First-principles data

When one Cs atom on free-standing monolayer 1T-TiS2 with one S vacancy in the upper face (where it lands from above, in a periodic sheet of 47 atoms) is calculated with r2SCAN+rVV10, the work function on the adatom side of the sheet is 4.57 eV.

When H-covered Ru(101̄0) at a coverage of 1.1 H atoms/nm², starting from the clean surface (0.92 nm² cell) is calculated with RPBE//r2SCAN+rVV10 (remark: r2SCAN+rVV10 missed its lab check on level shifts; r2SCAN+rVV10's magnetism here may be an artefact), the electron work function is 4.68 eV and the work function shift with respect to the unmodified surface is 0.11 eV.

We ran rev-vdW-DF2//r2SCAN+rVV10 on clean Mo(211) (0.97 nm² cell) (remark: r2SCAN+rVV10's magnetism here may be an artefact) and found that its electron work function is 4.35 eV.

When a cyclopentadienylrhodium (RhCp) adlayer on Rh(100) (1.16 nm² cell) is calculated with rev-vdW-DF2 (remark: at best metastable in rev-vdW-DF2; lies above a mixture of thinner and denser layers in rev-vdW-DF2), the WF at 4.3 per nm² is 3.57 eV and the average Bader charge per adsorbate at a coverage of 4.3 nm⁻² is -0.09 e.

We ran RPBE on rescaled r2SCAN geometries on a free-standing 3.03 nm thick (0001) film of TaN in P-6m2 (21 atomic layers, both faces Ta-terminated) (remark: this method missed its lab check on elements' work functions) and found that its Φ is 4.95 eV.

When O/θ-CuAl₂(101) (Al/Cu-terminated), atomic adlayer (1.41 nm² cell) is calculated with rev-vdW-DF2 (remark: the surface itself rearranges; may be far too high, as forms that rebuild the surface were set aside; the thin slab's top layer has slid), the WF at 13.5 per nm² is 4.79 eV and the average Bader charge per adsorbate at a coverage of 13.5 nm⁻² is -1.66 e.

When an adlayer of CHC on Al-terminated D023-ZrAl3(110) (1.47 nm² cell) is calculated with rev-vdW-DF2 (remark: the surface itself rearranges), the WF at 5.4 per nm² is 4.12 eV, the average Bader charge per adsorbate at a coverage of 5.4 nm⁻² is -2.60 e, the WF at 6.8 per nm² is 3.73 eV, the average Bader charge per adsorbate at a coverage of 6.8 nm⁻² is -2.31 e, the WF at 8.2 per nm² is 3.74 eV and the average Bader charge per adsorbate at a coverage of 8.2 nm⁻² is -2.10 e.

When a self-supporting film (orientation (111), thickness 3 nm) of nickel in Fm3̄m, no. 225 (15 atomic layers) is calculated with r2SCAN on rescaled PBEsol geometries (remark: this method missed its lab check on elements' work functions), the Φ is 4.87 eV.